## yttrium germanide (Y$_3$Ge$_4$) (Cmcm), (010) surface plane
RPBE results
ΔE$_{ads}$ of undissociated N$_2$ at the RPBE level: -0.43 eV

## L12 Al$_3$Sc(221)
r2SCAN+rVV10 results
specific surface energy: 1.67 J/m^2

## Ca$_8$Mg$_8$ZrO$_{32}$As$_7$F$_8$ (C2)
r2SCANh results
computed electronic band gap: 1.75 eV

## lithium barium cadmium phosphide (Li$_2$Ba$_4$Cd$_3$P$_6$) (Cmcm)
r²SCAN results
volumetric mass density: 4.77 g cm⁻³
decomposition energy (negative if stable): -25 meV per atom
atomisation energy per atom: 3.29 eV atom⁻¹